## gas-phase reaction SnCl3(OMe) → SnHCl3 + HCHO
ωB97M-V//PBE0-D3(BJ) results
remark: not checked against measurements
activation enthalpy at 298 K (one step): 228.5 kJ/mol
Gibbs energy of activation at 298 K and 1 bar (one step): 231 kJ/mol
Gibbs energy of activation at 500 K and 1 bar (one step): 231 kJ/mol
Gibbs energy of activation at 700 K and 1 bar (one step): 232 kJ/mol

## protonolysis reaction AlH(CH₃)₂(g) + HCl(g) → AlH(CH₃)Cl(g) + CH₄(g)
r2SCAN-D4//ωB97X-D3(BJ) results
remark: the same calculation in ωB97M-V missed its lab check on activation energies
activation enthalpy at 298 K (from separated reactants, singlet path): -21.6 kJ/mol

## protonolysis reaction TiI₄(g) + HCOOH(g) → Ti(HCOO)I₃(g) + HI(g)
ωB97M-V//ωB97X-D3(BJ) results
remark: this method missed its lab check on activation energies
activation enthalpy at 298 K (from separated reactants, singlet path): 24.7 kJ/mol

## gas-phase reaction InMe2(NHEt) → InHMe2 + HN=CHMe
ωB97M(2)//PBE0-D3(BJ) results
remark: not checked against measurements
activation enthalpy at 298 K (one step): 130.7 kJ/mol